## Cs2MnGeF6 (Amm2, No. 38)
r²SCAN+rVV10 results
largest atomic moment: 4.15 μB
magnetisation: 0.00 T
lead of parallel spins over the best other order: -20 meV per magnetic atom

## ordered In0.5Al1.5O3 (R32, No. 155)
DFT (PBE) results
net moment: 0.0 μB per atom